First-principles data

## ScY3Si6N8O6 (Cm), +1% uniaxial strain along [100]
GGA-PBEsol results
volume: 11.5 Å³/atom

## TiSi3O8 (Fmm2), on the lattice of GeSi3O8
GGA-PBEsol results
theoretical smallest direct gap: 4.491 eV

## KCo2Zn9 (P6/mmm), at 3 GPa
AM05 results
remark: doubtful: the cell's symmetry or starting geometry may have kept it from a lower structure
density of states within about 0.4 eV of the Fermi level: 0.542 states/eV per atom

## InAl2Sc3N6 (P-1), P-1 order with 43% unlike pairs
GGA-PBEsol results
volume: 10.5 Å³/atom

## Zn2SSe (P-4m2), +3% biaxial strain in the (100) plane, other dimensions held
PBE0@PBE results
theoretical band gap: 3.09 eV

## AgHF2 (R-3m)
GW (G₀W₀@PBE) results
theoretical smallest direct gap: 4.593 eV

## VPtSe4, sheet
GGA-PBEsol results
net magnetic moment: 0.19 μB/atom

## ZnFe5V3Nb3 (R3m)
GGA-PBE results
largest spin moment on one atom: 1.780 μB

## Ni3PtGe4 (Pmc21), +4.5% uniaxial strain along [100]
LDA results
lattice constant a: 7.215 Å
lattice constant b: 5.720 Å
lattice constant c: 5.319 Å
density: 10.01 g/cm³
mean distance to the nearest neighbour: 2.342 Å
shortest distance from Ge to its first shell of neighbours: 2.314 Å

## Co3Pd (C2/m), +0.75% biaxial strain in the (001) plane
GGA-PBEsol results
volume: 11.7 Å³/atom

## L12 Fe3Pt (Pm-3m)
GGA-PBE results
density: 11.58 g/cm³
mean distance to the nearest neighbour: 2.639 Å
lattice constant a: 3.733 Å
mean distance from the Fe site to its 12 nearest neighbours: 2.639 Å
experimental value: a = 3.727 Å (Cu3Au type (L1_2))

## MoS2, atomically thin sheet, +1.6% uniaxial strain in its plane, at right angles to a shortest lattice vector
GGA-PBE results
ionization energy: 5.91 eV